HfTiCo3GeSi3 in Pm; PBE; E_f: -0.46 eV per atom